DFT results

Within r2SCAN, CeSi3N5 in P212121 is found to have a 11 component of the elastic stiffness tensor in Voigt notation of 351 GPa, a 12 component of the elastic stiffness tensor in Voigt notation of 114 GPa, a 13 component of the elastic stiffness tensor in Voigt notation of 109 GPa, a 22 component of the elastic stiffness tensor in Voigt notation of 350 GPa, a 23 component of the elastic stiffness tensor in Voigt notation of 112 GPa and a 33 component of the elastic stiffness tensor in Voigt notation of 223 GPa.
Within r2SCAN, L12 GaPt3 in Pm-3m is found to have a 11 component of the elastic stiffness tensor in Voigt notation of 334 GPa, a 12 component of the elastic stiffness tensor in Voigt notation of 194 GPa and a 44 component of the elastic stiffness tensor in Voigt notation of 101 GPa.
triclinic F3O3V2 in P1 was studied in r2SCAN+U, where its 11 component of the elastic stiffness tensor in Voigt notation equals 87.8 GPa, its 12 component of the elastic stiffness tensor in Voigt notation equals -32.7 GPa, its 13 component of the elastic stiffness tensor in Voigt notation equals 22.9 GPa, its 22 component of the elastic stiffness tensor in Voigt notation equals 85.7 GPa, its 23 component of the elastic stiffness tensor in Voigt notation equals 30.6 GPa and its 33 component of the elastic stiffness tensor in Voigt notation equals 146 GPa.
trigonal Ca3Ga4In2 in P3m1 was studied in r2SCAN, where its 11 component of the elastic stiffness tensor in Voigt notation equals 108 GPa, its 12 component of the elastic stiffness tensor in Voigt notation equals 40.5 GPa, its 13 component of the elastic stiffness tensor in Voigt notation equals 22.0 GPa, its 33 component of the elastic stiffness tensor in Voigt notation equals 81.5 GPa, its 44 component of the elastic stiffness tensor in Voigt notation equals 51.0 GPa and its 14 component of the elastic stiffness tensor in Voigt notation equals -5.9 GPa.
orthorhombic Ni2PPd in Cmcm was studied in r2SCAN, where its 44 component of the elastic stiffness tensor in Voigt notation equals 48.2 GPa, its 55 component of the elastic stiffness tensor in Voigt notation equals 108 GPa and its 66 component of the elastic stiffness tensor in Voigt notation equals 82.6 GPa.
PdSe in P42/mbc was studied in r2SCAN, where its 11 component of the elastic stiffness tensor in Voigt notation equals 171 GPa, its 12 component of the elastic stiffness tensor in Voigt notation equals 72.7 GPa, its 13 component of the elastic stiffness tensor in Voigt notation equals 76.0 GPa, its 33 component of the elastic stiffness tensor in Voigt notation equals 147 GPa, its 44 component of the elastic stiffness tensor in Voigt notation equals 13.7 GPa and its 66 component of the elastic stiffness tensor in Voigt notation equals 24.0 GPa.
Within r2SCAN, monoclinic GaO5SrTa in C2/c is found to have a 44 component of the elastic stiffness tensor in Voigt notation of 36.2 GPa, a 55 component of the elastic stiffness tensor in Voigt notation of 95.0 GPa, a 66 component of the elastic stiffness tensor in Voigt notation of 50.6 GPa, a 15 component of the elastic stiffness tensor in Voigt notation of 59.1 GPa, a 25 component of the elastic stiffness tensor in Voigt notation of 11.2 GPa and a 35 component of the elastic stiffness tensor in Voigt notation of -19.4 GPa.
Li4TcH5 in I4/m was studied in r2SCAN, where its 11 component of the elastic stiffness tensor in Voigt notation equals 70.4 GPa, its 12 component of the elastic stiffness tensor in Voigt notation equals 41.6 GPa, its 13 component of the elastic stiffness tensor in Voigt notation equals 26.4 GPa, its 33 component of the elastic stiffness tensor in Voigt notation equals 172 GPa, its 44 component of the elastic stiffness tensor in Voigt notation equals 53.2 GPa and its 66 component of the elastic stiffness tensor in Voigt notation equals 48.7 GPa.
orthorhombic Au2In3PtScY2 in Amm2 was studied in r2SCAN, where its 11 component of the elastic stiffness tensor in Voigt notation equals 108 GPa, its 12 component of the elastic stiffness tensor in Voigt notation equals 88.4 GPa, its 13 component of the elastic stiffness tensor in Voigt notation equals 89.3 GPa, its 22 component of the elastic stiffness tensor in Voigt notation equals 164 GPa, its 23 component of the elastic stiffness tensor in Voigt notation equals 66.5 GPa and its 33 component of the elastic stiffness tensor in Voigt notation equals 171 GPa.
Rb2GeF6 in P-3m1 was studied in r2SCAN, where its 11 component of the elastic stiffness tensor in Voigt notation equals 59.9 GPa, its 12 component of the elastic stiffness tensor in Voigt notation equals 22.7 GPa, its 13 component of the elastic stiffness tensor in Voigt notation equals 16.9 GPa, its 33 component of the elastic stiffness tensor in Voigt notation equals 44.2 GPa, its 44 component of the elastic stiffness tensor in Voigt notation equals 13.3 GPa and its 14 component of the elastic stiffness tensor in Voigt notation equals -4.6 GPa.
orthorhombic Co6Sm3Sn5 in Immm was studied in r2SCAN, where its 44 component of the elastic stiffness tensor in Voigt notation equals 58.1 GPa, its 55 component of the elastic stiffness tensor in Voigt notation equals 78.3 GPa and its 66 component of the elastic stiffness tensor in Voigt notation equals 43.9 GPa.
Within r2SCAN+U, SrYCoO4 in I4mm is found to have a 11 component of the elastic stiffness tensor in Voigt notation of 363 GPa, a 12 component of the elastic stiffness tensor in Voigt notation of 50.6 GPa, a 13 component of the elastic stiffness tensor in Voigt notation of 93.6 GPa, a 33 component of the elastic stiffness tensor in Voigt notation of 343 GPa, a 44 component of the elastic stiffness tensor in Voigt notation of 94.9 GPa and a 66 component of the elastic stiffness tensor in Voigt notation of 82.9 GPa.
monoclinic BBrMg2N2 in C2/c was studied in r2SCAN, where its 11 component of the elastic stiffness tensor in Voigt notation equals 184 GPa, its 12 component of the elastic stiffness tensor in Voigt notation equals 55.4 GPa, its 13 component of the elastic stiffness tensor in Voigt notation equals 44.5 GPa, its 22 component of the elastic stiffness tensor in Voigt notation equals 142 GPa, its 23 component of the elastic stiffness tensor in Voigt notation equals 52.4 GPa and its 33 component of the elastic stiffness tensor in Voigt notation equals 82.5 GPa.
Within r2SCAN, WNi3 in Pmmn is found to have a 11 component of the elastic stiffness tensor in Voigt notation of 477 GPa, a 12 component of the elastic stiffness tensor in Voigt notation of 151 GPa, a 13 component of the elastic stiffness tensor in Voigt notation of 171 GPa, a 22 component of the elastic stiffness tensor in Voigt notation of 475 GPa, a 23 component of the elastic stiffness tensor in Voigt notation of 202 GPa and a 33 component of the elastic stiffness tensor in Voigt notation of 455 GPa.
Within r2SCAN, Li3Y(BO3)2 in P21/c is found to have a 11 component of the elastic stiffness tensor in Voigt notation of 170 GPa, a 12 component of the elastic stiffness tensor in Voigt notation of 78.9 GPa, a 13 component of the elastic stiffness tensor in Voigt notation of 53.5 GPa, a 22 component of the elastic stiffness tensor in Voigt notation of 116 GPa, a 23 component of the elastic stiffness tensor in Voigt notation of 51.2 GPa and a 33 component of the elastic stiffness tensor in Voigt notation of 158 GPa.
Within r2SCAN+rVV10, triclinic BaSiTe3 in P-1 is found to have a 44 component of the elastic stiffness tensor in Voigt notation of 11.4 GPa, a 55 component of the elastic stiffness tensor in Voigt notation of 13.8 GPa, a 66 component of the elastic stiffness tensor in Voigt notation of 12.6 GPa, a 14 component of the elastic stiffness tensor in Voigt notation of 0.3 GPa, a 15 component of the elastic stiffness tensor in Voigt notation of -6.8 GPa and a 16 component of the elastic stiffness tensor in Voigt notation of -3.4 GPa.
Within r2SCAN, tetragonal CaCuN in P4_2/mmc is found to have a 11 component of the elastic stiffness tensor in Voigt notation of 263 GPa, a 12 component of the elastic stiffness tensor in Voigt notation of 50.5 GPa, a 13 component of the elastic stiffness tensor in Voigt notation of 49.3 GPa, a 33 component of the elastic stiffness tensor in Voigt notation of 141 GPa, a 44 component of the elastic stiffness tensor in Voigt notation of 41.8 GPa and a 66 component of the elastic stiffness tensor in Voigt notation of 34.4 GPa.
orthorhombic H4Rb2Zn in Pnma was studied in r2SCAN, where its 11 component of the elastic stiffness tensor in Voigt notation equals 27.8 GPa, its 12 component of the elastic stiffness tensor in Voigt notation equals 10.0 GPa, its 13 component of the elastic stiffness tensor in Voigt notation equals 11.2 GPa, its 22 component of the elastic stiffness tensor in Voigt notation equals 33.9 GPa, its 23 component of the elastic stiffness tensor in Voigt notation equals 9.0 GPa and its 33 component of the elastic stiffness tensor in Voigt notation equals 31.5 GPa.
Within r2SCAN, monoclinic CsRbSnZn in P2_1/m is found to have a 11 component of the elastic stiffness tensor in Voigt notation of 22.4 GPa, a 12 component of the elastic stiffness tensor in Voigt notation of 6.0 GPa, a 13 component of the elastic stiffness tensor in Voigt notation of 11.3 GPa, a 22 component of the elastic stiffness tensor in Voigt notation of 20.2 GPa, a 23 component of the elastic stiffness tensor in Voigt notation of 13.0 GPa and a 33 component of the elastic stiffness tensor in Voigt notation of 18.5 GPa.
Within r2SCAN, orthorhombic Ag2In in Cmcm is found to have a 44 component of the elastic stiffness tensor in Voigt notation of 27.5 GPa, a 55 component of the elastic stiffness tensor in Voigt notation of 32.5 GPa and a 66 component of the elastic stiffness tensor in Voigt notation of 20.9 GPa.
Within r2SCAN, triclinic CuO10U3 in P-1 is found to have a 11 component of the elastic stiffness tensor in Voigt notation of 133 GPa, a 12 component of the elastic stiffness tensor in Voigt notation of 77.1 GPa, a 13 component of the elastic stiffness tensor in Voigt notation of 74.8 GPa, a 22 component of the elastic stiffness tensor in Voigt notation of 146 GPa, a 23 component of the elastic stiffness tensor in Voigt notation of 95.0 GPa and a 33 component of the elastic stiffness tensor in Voigt notation of 183 GPa.
C12H14N6O in Cc was studied in r2SCAN+rVV10, where its 11 component of the elastic stiffness tensor in Voigt notation equals 22.1 GPa, its 12 component of the elastic stiffness tensor in Voigt notation equals 4.5 GPa, its 13 component of the elastic stiffness tensor in Voigt notation equals 7.7 GPa, its 22 component of the elastic stiffness tensor in Voigt notation equals 19.4 GPa, its 23 component of the elastic stiffness tensor in Voigt notation equals 9.5 GPa and its 33 component of the elastic stiffness tensor in Voigt notation equals 20.4 GPa.
Within r2SCAN+rVV10, monoclinic C14H15NOS in Pc is found to have a 44 component of the elastic stiffness tensor in Voigt notation of 6.8 GPa, a 55 component of the elastic stiffness tensor in Voigt notation of 5.1 GPa, a 66 component of the elastic stiffness tensor in Voigt notation of 3.7 GPa, a 15 component of the elastic stiffness tensor in Voigt notation of -4.8 GPa, a 25 component of the elastic stiffness tensor in Voigt notation of -1.8 GPa and a 35 component of the elastic stiffness tensor in Voigt notation of -2.0 GPa.
Within r2SCAN, orthorhombic SiSr2Zn3 in Fmmm is found to have a 44 component of the elastic stiffness tensor in Voigt notation of 37.6 GPa, a 55 component of the elastic stiffness tensor in Voigt notation of 28.7 GPa and a 66 component of the elastic stiffness tensor in Voigt notation of 32.6 GPa.
Within r2SCAN, SrIn in Fdd2 is found to have a 44 component of the elastic stiffness tensor in Voigt notation of 11.2 GPa, a 55 component of the elastic stiffness tensor in Voigt notation of 30.6 GPa and a 66 component of the elastic stiffness tensor in Voigt notation of 25.1 GPa.
triclinic C9H13ClN2O2 in P-1 was studied in r2SCAN+rVV10, where its 11 component of the elastic stiffness tensor in Voigt notation equals 18.8 GPa, its 12 component of the elastic stiffness tensor in Voigt notation equals 5.7 GPa, its 13 component of the elastic stiffness tensor in Voigt notation equals 6.8 GPa, its 22 component of the elastic stiffness tensor in Voigt notation equals 20.9 GPa, its 23 component of the elastic stiffness tensor in Voigt notation equals 10.1 GPa and its 33 component of the elastic stiffness tensor in Voigt notation equals 28.3 GPa.
Within r2SCAN+rVV10, triclinic C10H10CuN6O6 in P-1 is found to have a 24 component of the elastic stiffness tensor in Voigt notation of -16.2 GPa, a 25 component of the elastic stiffness tensor in Voigt notation of -6.6 GPa, a 26 component of the elastic stiffness tensor in Voigt notation of -0.7 GPa, a 34 component of the elastic stiffness tensor in Voigt notation of -40.0 GPa, a 35 component of the elastic stiffness tensor in Voigt notation of -9.1 GPa and a 36 component of the elastic stiffness tensor in Voigt notation of 7.5 GPa.
hexagonal Ag2In3RhY3 in P-62m was studied in r2SCAN, where its 11 component of the elastic stiffness tensor in Voigt notation equals 132 GPa, its 12 component of the elastic stiffness tensor in Voigt notation equals 62.6 GPa, its 13 component of the elastic stiffness tensor in Voigt notation equals 72.9 GPa, its 33 component of the elastic stiffness tensor in Voigt notation equals 96.8 GPa and its 44 component of the elastic stiffness tensor in Voigt notation equals 50.3 GPa.
triclinic MgO5PV in P-1 was studied in r2SCAN+U, where its 11 component of the elastic stiffness tensor in Voigt notation equals 253 GPa, its 12 component of the elastic stiffness tensor in Voigt notation equals 89.9 GPa, its 13 component of the elastic stiffness tensor in Voigt notation equals 73.2 GPa, its 22 component of the elastic stiffness tensor in Voigt notation equals 200 GPa, its 23 component of the elastic stiffness tensor in Voigt notation equals 80.5 GPa and its 33 component of the elastic stiffness tensor in Voigt notation equals 174 GPa.
Within r2SCAN, EuMgGe in Pnma is found to have a 44 component of the elastic stiffness tensor in Voigt notation of 45.2 GPa, a 55 component of the elastic stiffness tensor in Voigt notation of 33.7 GPa and a 66 component of the elastic stiffness tensor in Voigt notation of 48.5 GPa.
Within r2SCAN, Hf2Zr3Co2 in C2/m is found to have a 46 component of the elastic stiffness tensor in Voigt notation of 0.2 GPa.
monoclinic Ag2Sn2Te3 in P2_1/c was studied in r2SCAN+rVV10, where its 11 component of the elastic stiffness tensor in Voigt notation equals 57.7 GPa, its 12 component of the elastic stiffness tensor in Voigt notation equals 23.5 GPa, its 13 component of the elastic stiffness tensor in Voigt notation equals 18.8 GPa, its 22 component of the elastic stiffness tensor in Voigt notation equals 71.6 GPa, its 23 component of the elastic stiffness tensor in Voigt notation equals 44.5 GPa and its 33 component of the elastic stiffness tensor in Voigt notation equals 41.6 GPa.